Computed values

Crystal, Case, Functional, Strain energy [meV/atom], Mean normal membrane stress (tension positive) [N/m]
Br4 Cr4 O1 S3, "nanosheet, ε_biax = +2% in plane", PET-OMat-S (machine-learned potential), 6.707, 1.877